{"compound": "free-standing (001) slab of polar orthorhombic (Pca21) HfO2 with 6 cation layers", "system": "polar axis c, 1×2 cell, with 2 × (OH⁻ added on the positive face and H⁺ added on the negative face), doped with 1 Al for Hf and 1 F for O per 52 Å² cell, dopants in the outermost cation layer at the polarization's positive face", "method": "r2SCAN+rVV10", "remark": "not checked against measurements", "mean change on doping in the bond vectors of cation layer 1 (counted from the polarization's positive face) [Å]": 0.15, "mean change on doping in the bond vectors of cation layer 2 (counted from the polarization's positive face) [Å]": 0.06, "mean change on doping in the bond vectors of cation layer 3 (counted from the polarization's positive face) [Å]": 0.02, "mean change on doping in the bond vectors of cation layer 4 (counted from the polarization's positive face) [Å]": 0.01, "mean change on doping in the bond vectors of cation layer 5 (counted from the polarization's positive face) [Å]": 0.00, "mean change on doping in the bond vectors of cation layer 6 (counted from the polarization's positive face) [Å]": 0.00}
{"compound": "FE Hf0.5Zr0.5O2(111) (Pca2_1) between (111)-oriented platinum plates with no voltage across them", "system": "6 cation planes thick, ordered alloy, fcc Pt strained to fit the film, abrupt single-domain model, polarization counted from cubic fluorite, with 1/2 O removed for each outermost cation at its top interface, at the bottom electrode", "method": "LDA on r2SCAN+rVV10 geometries", "remark": "the same calculation in r2SCAN+rVV10 missed its lab check; an electrode reconstructed; includes any change in the interface's bonding", "change in the electron barrier on polarization switching (pointing away from the electrode minus toward it) [eV]": 0.06}